Simulation summary

1. BaSrCu4O4 [I-4m2]: DFT (PBEsol) static εr 20
2. Rb2CdF2I2 [I4/mmm, tetragonal], biaxially strained by -1.5% in the (001) plane: DFT (PBEsol) static εr 7
3. Al8NP7 [P-4m2]: DFT (PBEsol) (remark: doubtful) static εr 11
4. Ca5Se4Te [Immm]: DFT (r2SCAN) static εr 12